Formula, Space group, Case, Method, Calculated band gap [eV]
W₃Nb, "Immm, no. 71", under 6 GPa, rev-vdW-DF2, 0.00